{"compound": "bare InP (110) substrate", "system": "O atom (in H2O; bonded to 2 H, and to In of the surface; donating an H bond to O) of reacted H2O2 (split into O (on P) and H2O (on In)), adsorbate coverage of 0.68 per nm²", "method": "HSE06 ΔSCF on r2SCAN+rVV10 geometries", "remark": "not checked against measurements; other products may be lower", "ΔBE(O 1s) vs. O bonded to H and O in H2O2(g) [eV]": -3.37}
{"compound": "reaction CoCp2(g) + 20 H2O(g) → Co(s) + 10 CO2(g) + 25 H2(g)", "method": "rev-vdW-DF2", "remark": "this method missed its lab check, putting depositions too far uphill", "ZPE-uncorrected reaction energy (electronic energies only) [eV]": 7.46, "Δ_rG at 200 °C, p_i = 1 bar for every gas [eV]": -3.69, "Δ_rG at 300 °C, p_i = 1 bar for every gas [eV]": -5.12, "Δ_rG at 400 °C, p_i = 1 bar for every gas [eV]": -6.62}
{"compound": "RuH2(PF3)4* → RuH2(PF3)3* + PF3* on Al/Ru-terminated RuAl(110)", "method": "harmonic transition-state theory on RPBE//rev-vdW-DF2", "remark": "a pose with a barely broken bond is lower; only an estimate, as no saddle converged; the reactant is unbound in this method, so this means little", "200 °C forward rate constant, log10(k/s⁻¹)": 6.8, "300 °C forward rate constant, log10(k/s⁻¹)": 7.8, "400 °C forward rate constant, log10(k/s⁻¹)": 8.5}
{"compound": "Si30C10O55H30 model of organosilicate glass (SiCOH) with a methyl-to-silicon ratio of 1:3", "system": "reaction Si-CH3 + H2S → Si-SH + CH4 of one molecule with one Si-CH3 bond, single site chosen for a low-energy product: bond length 1.84 Å, Si under attack with 3 O and 1 C neighbors, departing C with 3 H and 1 Si neighbors and angles to the bond of 110°, 111° and 112°", "method": "transition-state theory on r2SCAN+rVV10", "remark": "not checked against measurements; the glass is a bond-switching model; no tunnelling or back reaction", "log₁₀ A (pre-exponential factor A in s⁻¹, with zero-point correction, 900 °C)": 11.1}
{"compound": "gas-phase ion-pair formation e⁻ + CrCp(CO)(NO) → CrCp(NO)⁻ + CO⁺ + e⁻", "method": "PBE0-D3(BJ)//ωB97X-D3(BJ)", "remark": "not checked against measurements", "0 K thermochemical threshold energy [eV]": 14.07}
{"compound": "amorphous gallium zinc oxide with an atomic Ga:Zn ratio of 5:1", "system": "Ga atom (bonded to 4 O at 1.81 to 1.92 Å), melt-quench model no. 5, without defects", "method": "r2SCAN with semicore states", "remark": "such values missed their lab check; a learned potential made the glass", "⁷¹Ga quadrupolar coupling constant C_Q [MHz]": 19.1}
{"compound": "reaction Ir(CH2CHCHCH2)(Cp)* → Ir(CH2CHCCH2)(Cp)* + H* on Ir(211) precovered with 7.7 NH per nm²", "system": "1.82 nm² of surface per periodic cell", "method": "harmonic transition-state theory on rev-vdW-DF2", "remark": "this method missed its lab check on clean surfaces' barriers; the barrier may be too high, as the path starts above the reactants' lowest state; any barrier to entering the layer is left out; may be too fast, as any rise to the separated fragments isn't counted", "log10 of the reactive sticking probability at 300 °C, assuming no blocking by the layer": 0.0}
{"compound": "unmodified platinum (111)", "system": "ordered monolayer of the phosphonic acid C2H7O3P (R-PO(OH)2 → RPO3H* + ½ H2, R = ethyl), 4.28 × 10¹⁴ molecules/cm², 2 per cell", "method": "optB88-vdW on rev-vdW-DF2 geometries", "remark": "not checked against measurements; noisy by about 0.05 eV", "substrate work function before coating [eV]": 5.99}